Computed values

Crystal & Space group & Functional & Result \\
\hline
BaYAg10 & Pmmm & DFT-r2SCAN & volume 21.5 Å³/atom \\
NaLiThBr6 & No. 163 & r2SCAN+rVV10 & distance to the next valence band 0.00 eV \\